First-principles data

Calculations on the Si2H6* → 2 SiH3* reaction on the mixed cobalt/silicon-terminated CoSi(100) carrying 3.4 CH2CHCH2 nm⁻² (1.17 nm² of surface per periodic cell) with harmonic transition-state theory on RPBE//rev-vdW-DF2 (remark: the layer rearranges into a higher form than its reference, and a lower one may exist; only an estimate, as no saddle converged) yield a base-10 logarithm of the per-site reverse rate constant in s⁻¹ at 300 °C and unit coverages of 3.6 and a log10 of the reactive sticking coefficient at 300 °C, neglecting site blocking by the layer of -16.2.
With PBE0-D3(BJ)/SMD//B3LYP-D4 with no outer waters, we obtain for C2H6O2 binding to [Hf(OH)2(H2O)6]²⁺ in water (giving [Hf(C2H5O2)(OH)(H2O)6]²⁺ + H2O) (ligand, in any protonation state: ethylene glycol) (remark: not checked against measurements, and ωB97M-V/SMD's mean absolute error on binding constants is 9.3 log units) a log K_eq at 25 °C of 0.7.
With LAK on r2SCAN geometries, we obtain for an O atom (bonded to 2 In and 1 Ga; 3.99 Å from the defect) at interstitial H (charge -1; as a hydroxyl; nearest metals In at 2.5 Å, Ga at 2.7 Å, In at 2.8 Å, In at 2.8 Å and In at 3.1 Å) in amorphous In-Ga oxide (In:Ga = 3:1) (remark: such values missed their lab check; a learned potential made the glass; metals trap two of the electrons, and in HSE06 such forms are almost never as stable as charge +1) a C_Q(¹⁷O) of 3.96 MHz.
Calculations on a Si dangling bond backed by two O and one Ge near the interface of SiO2 on the (001) face of Ge (1.1 Å into the amorphous SiO2 from interface 2, total charge 0, reaction: Si• + HCl → Si-Cl + H) with RPBE + transition-state theory with a kT/h prefactor (remark: one path at one site in one model; the products have a lower arrangement; not checked against measurements) yield a zero-point-corrected log10 of the reverse reaction rate in s⁻¹ at 125 °C of 10.9 and a zero-point-corrected log10 of the reverse reaction rate in s⁻¹ at 400 °C of 11.9.
Calculations on the etch step NF3(g) → F (on 1 Zn) + F (on 2 Zn) + NF (on 1 O), with the surface's Zn-O formed, and Zn-O parted (NF3 breaking its N-F bond) on pristine (10-10) facet of hexagonal wurtzite ZnO (computational cell spanning 1.34 nm² in the surface plane) with r2SCAN+rVV10 (remark: charges from the smooth valence density) yield a total Bader charge of the gas-derived atoms at the transition state of -0.16 e and a total Bader charge of the gas-derived atoms in the adsorbed product state of -0.86 e.
Calculations on CH3OH adsorbed on Mo(110) precovered with 4.5 N(CH3)2 per nm² (1.12 nm² cell) with r2SCAN+rVV10//rev-vdW-DF2 (remark: the same calculation in rev-vdW-DF2 missed its lab check on clean surfaces) yield an adsorbate binding energy (negative = attractive) of -0.37 eV.
With rev-vdW-DF2, we obtain for an ordered monolayer of the amine C4H11N (R-NH2 → RNH2*, R = butyl) on unfunctionalized RuO2(110) (3.4 molecules/nm², 2 per cell) (remark: this kind of calculation missed its lab check; r2SCAN+rVV10's magnetism here may be an artefact; without spin, though the layer may be magnetic) a monolayer thickness d between the uppermost atoms of the uncoated substrate and of the molecules, neglecting H of 4.1 Å.
With r2SCAN+rVV10, we obtain for the reaction O-H* + Zr(MeCp)2Me(OMe) → O-Zr(MeCp)2(OMe)* + CH4 (first ligand exchange) on hydroxylated α-Al2O3(0001), with 15.3 bridging OH per nm² (1.37 nm² cell) (remark: crowded by its periodic images) a change in outward dipole moment per cell from the initial surface to the transition state of -0.92 e Å, a Hirshfeld partial charge of the reacting H at the TS of 0.05 e, a Hirshfeld partial charge of the reacting Zr at the TS of 1.00 e and a Hirshfeld partial charge of the reacting C at the TS of -0.26 e.
With r2SCAN on HSE06 geometries, we obtain for the Ge_Si–Mg_Si complex in β-Si3N4 in P6_3/m, hexagonal (charge -1, spin 1/2, about Cs symmetry, nucleus: Si with 4 N at 1.73 to 1.74 Å, 3.31 Å from the atom with the most spin, mean of 2 alike) (remark: the isotropic part lacks core polarization) an isotropic HFCC of ²⁹Si of 3.69 MHz and a ²⁹Si anisotropic HFCC A_aniso (A∥ = A_iso + 2A_aniso) of -0.58 MHz.
With PBEsol, we obtain for BaZrO3 perovskite with 1 Ba on Zr sites and 1 oxygen vacancy per 8 f.u. (lowest-energy configuration found, zero stress, space group P1, pseudocubic axes with a ≤ b ≤ c) (remark: not checked against measurements; the cell is polar, so this may be a frozen ferroelectric's response; includes local shifts around the defects) an ionic polarization P_ion (nominal charges) of 20.2 μC/cm2.
Calculations on the aqueous-phase conversion of [Pt(C2H4NO2)(H2O)2]⁺ to [Pt(C2H4NO2)(OH)(H2O)] with release of H⁺ (ligand, in any protonation state: glycinate) with ωB97M-V/SMD//B3LYP-D4 with no outer waters and a literature proton hydration energy (remark: this method missed its lab check; the method's mean absolute error on like measurements is 4.1 log units) yield a negative base-10 logarithm of the acid dissociation constant at 25 °C of 2.2 and a Δ_rG° at 25 °C of 12.4 kJ/mol.
Calculations on one N2 molecule in vitreous Hf2Si2O5N2 (at one cell's bottleneck, in a ring of 1 Hf, 5 Si, 4 N and 2 O atoms, centred 2.15 Å from the nearest atom of the undisturbed glass, closest contact N to O 2.32 Å) with rev-vdW-DF2 on r2SCAN+rVV10 geometries (remark: not checked against measurements; a learned potential made the glass; for the intact gas, which may also react with the glass) yield an activation energy for permeation, from the gas phase to the top of the easiest path through the glass of 2.61 eV and a percolation barrier for diffusion through the glass, measured from the deepest site of 2.19 eV.